Computed values

At the HSE06 level, NaBeAlP2 in P2/m shows a calculated Eg^dir of 2.24 eV, a mass density of 2.26 g/cm³ and an energy above the convex hull of competing phases of 2 meV/atom.